{"compound": "uncovered (111) face of copper", "system": "surface Cu atom (bonded to 9 Cu, and to F of the adsorbate; level with the adsorbate-free surface's top heavy atom; one of 6 alike) beside reacted XeF2 (split into Xe (with no bond to the surface) and 2 × F (on Cu)), coverage 1.14 × 10¹⁴ cm⁻²", "method": "r2SCAN ΔSCF on r2SCAN+rVV10 geometries", "remark": "its lab check passed, but had no case like this; other products may be lower", "core-level Cu 2p3/2 binding energy (from the Fermi level, calibrated to one measured line) [eV]": 932.38, "core-level Cu 2p3/2 binding-energy shift (relative to the substrate's own line) [eV]": -0.43, "initial-state part of the Cu 2p3/2 shift (relative to the substrate's own line) [eV]": -0.53, "final-state (screening) part of the Cu 2p3/2 shift (relative to the substrate's own line) [eV]": 0.10}